Computed values

We ran LAK on r2SCAN geometries on an O atom (bonded to 2 Ga and 1 Zn; 3.80 Å from the defect) at interstitial H (charge +1; as a hydroxyl; nearest metals Zn at 2.4 Å, In at 2.6 Å, In at 2.7 Å, In at 2.8 Å and In at 2.8 Å) in amorphous InGaZnO4 quenched at 3 K/ps (remark: such values missed their lab check; a learned potential made the glass; the sign means little, as η is near 1) and found that its ¹⁷O C_Q is 2.39 MHz.